We ran r2SCAN+rVV10 on Na3CdIn3Br8 (R-3m) and found that its mean Bader atomic volume of sodium is 9.6 Å3, its mean Bader atomic volume of cadmium is 17.2 Å3, its mean Bader atomic volume of indium is 31.5 Å3 and its mean Bader atomic volume of bromine is 39.4 Å3. We ran r2SCAN on quartz-type BPO4 (P3121) and found that its mean Bader atomic volume of boron is 1.1 Å3, its mean Bader atomic volume of phosphorus is 2.6 Å3 and its mean Bader atomic volume of oxygen is 13.5 Å3. We ran r2SCAN on orthorhombic intermetallic Ca2AuGa5 (Cmcm) and found that its mean Bader atomic volume of calcium is 14.1 Å3, its mean Bader atomic volume of gold is 32.1 Å3 and its mean Bader atomic volume of gallium is 20.5 Å3. When orthorhombic Y3GaS2 (yttrium gallium sulfide) (Immm) is calculated with r2SCAN, the mean Bader atomic volume of yttrium is 15.9 Å3, the mean Bader atomic volume of gallium is 33.0 Å3 and the mean Bader atomic volume of sulfur is 27.7 Å3. We ran r2SCAN on cubic intermetallic NbVMoRu (F-43m) and found that its mean Bader atomic volume of niobium is 13.3 Å3, its mean Bader atomic volume of vanadium is 10.4 Å3, its mean Bader atomic volume of molybdenum is 17.2 Å3 and its mean Bader atomic volume of ruthenium is 19.1 Å3. We ran r2SCAN+rVV10 on trigonal Ga2MgBr2Cl6 (P-3) and found that its mean Bader atomic volume of magnesium is 5.6 Å3, its mean Bader atomic volume of gallium is 11.6 Å3, its mean Bader atomic volume of bromine is 42.1 Å3 and its mean Bader atomic volume of chlorine is 30.3 Å3. When LaYPd5Ga2 (P4/mmm) is calculated with r2SCAN, the mean Bader atomic volume of lanthanum is 18.6 Å3, the mean Bader atomic volume of yttrium is 16.1 Å3, the mean Bader atomic volume of palladium is 19.8 Å3 and the mean Bader atomic volume of gallium is 16.3 Å3. We ran r2SCAN on CaPdAuGe2 (I-4m2) and found that its mean Bader atomic volume of calcium is 14.2 Å3, its mean Bader atomic volume of palladium is 20.8 Å3, its mean Bader atomic volume of gold is 23.8 Å3 and its mean Bader atomic volume of germanium is 19.4 Å3. We ran r2SCAN+rVV10 on Bi2Se3 (P21/m) and found that its mean Bader atomic volume of bismuth is 24.0 Å3 and its mean Bader atomic volume of selenium is 34.8 Å3. When hexagonal MnFe6P4 (manganese iron phosphide) (P-6m2) is calculated with r2SCAN, the mean Bader atomic volume of manganese is 10.3 Å3, the mean Bader atomic volume of iron is 9.9 Å3 and the mean Bader atomic volume of phosphorus is 14.1 Å3. We ran r2SCAN+rVV10 on orthorhombic SbSe2H (Pnma) and found that its mean Bader atomic volume of antimony is 24.1 Å3, its mean Bader atomic volume of hydrogen is 7.2 Å3 and its mean Bader atomic volume of selenium is 30.2 Å3. We ran r2SCAN on orthorhombic Ba2SrGe6 (barium strontium germanide) (Immm) and found that its mean Bader atomic volume of barium is 30.3 Å3, its mean Bader atomic volume of strontium is 20.6 Å3 and its mean Bader atomic volume of germanium is 32.4 Å3. When tetragonal NdAu2Ge2 (neodymium gold germanide) (I4/mmm) is calculated with r2SCAN, the mean Bader atomic volume of neodymium is 20.8 Å3, the mean Bader atomic volume of gold is 22.3 Å3 and the mean Bader atomic volume of germanium is 18.2 Å3. We ran r2SCAN on hexagonal intermetallic Sc5ZrAl3 (P63/mcm) and found that its mean Bader atomic volume of scandium is 13.7 Å3, its mean Bader atomic volume of zirconium is 21.3 Å3 and its mean Bader atomic volume of aluminum is 33.4 Å3. We ran r2SCAN on BiTaO4 (P-1) and found that its mean Bader atomic volume of bismuth is 18.1 Å3, its mean Bader atomic volume of tantalum is 9.1 Å3 and its mean Bader atomic volume of oxygen is 13.6 Å3. When Mg2PtZn (I-4m2) is calculated with r2SCAN, the mean Bader atomic volume of magnesium is 5.8 Å3, the mean Bader atomic volume of platinum is 32.6 Å3 and the mean Bader atomic volume of zinc is 19.5 Å3.